When Li₂MnBr₆ (space group #148) is calculated with r2SCAN+U+rVV10, the distance between the nearest manganese and bromine atoms is 2.48 angstrom and the distance between the nearest lithium and bromine atoms is 2.67 angstrom. We ran r²SCAN on SrRhGe₂ (space group #63) and found that its distance between the nearest rhodium and germanium atoms is 2.44 angstrom and its distance between the nearest strontium and germanium atoms is 3.27 angstrom. We ran r2SCAN+rVV10 on Sr₂NAt (space group #166) and found that its distance between the nearest strontium and nitrogen atoms is 2.67 angstrom and its distance between the nearest strontium and astatine atoms is 3.51 angstrom. We ran r²SCAN on SrCaMg₃₀O₃₂ (space group #123) and found that its distance between the nearest magnesium and oxygen atoms is 1.96 angstrom, its distance between the nearest calcium and oxygen atoms is 2.22 angstrom and its distance between the nearest strontium and oxygen atoms is 2.30 angstrom. When CsCr₂SnO₈ (space group #12) is calculated with r2SCAN+U, the distance between the nearest chromium and oxygen atoms is 1.60 angstrom, the distance between the nearest tin and oxygen atoms is 2.04 angstrom and the distance between the nearest cesium and oxygen atoms is 3.15 angstrom. We ran r²SCAN on Hf₅Ru₆Sb (space group #71) and found that its distance between the nearest hafnium and ruthenium atoms is 2.78 angstrom and its distance between the nearest ruthenium and antimony atoms is 2.79 angstrom. We ran r2SCAN+rVV10 on Ba₆Pt₂NBr₃ (space group #12) and found that its distance between the nearest barium and nitrogen atoms is 2.79 angstrom, its distance between the nearest barium and platinum atoms is 3.09 angstrom and its distance between the nearest barium and bromine atoms is 3.39 angstrom. When Cs₂YbCuCl₆ (space group #225) is calculated with r2SCAN+rVV10, the distance between the nearest copper and chlorine atoms is 2.50 angstrom, the distance between the nearest ytterbium and chlorine atoms is 2.63 angstrom and the distance between the nearest cesium and chlorine atoms is 3.63 angstrom. We ran r²SCAN on Ca₃Ag₃In₈ (space group #71) and found that its distance between the nearest silver and indium atoms is 2.87 angstrom, its In–In nearest-neighbor distance is 2.88 angstrom, its distance between the nearest calcium and silver atoms is 3.25 angstrom and its distance between the nearest calcium and indium atoms is 3.38 angstrom. When BaCu2Sb2 (space group P4/nmm) is calculated with r²SCAN, the distance between the nearest copper and antimony atoms is 2.66 angstrom and the distance between the nearest barium and copper atoms is 3.47 angstrom. When Y₄Co₃Ni (space group #25) is calculated with r²SCAN, the Co–Co nearest-neighbor distance is 2.24 angstrom, the distance between the nearest cobalt and nickel atoms is 2.36 angstrom, the distance between the nearest yttrium and cobalt atoms is 2.88 angstrom and the distance between the nearest yttrium and nickel atoms is 2.90 angstrom. When La4CBi2 (space group P21/m) is calculated with r2SCAN+rVV10, the distance between the nearest lanthanum and carbon atoms is 2.35 angstrom and the distance between the nearest lanthanum and bismuth atoms is 3.28 angstrom.